Computed values

compound  space group  theory  calculated band gap [eV]
ZrMoMgC  P63mc, no. 186  HSE12  0.00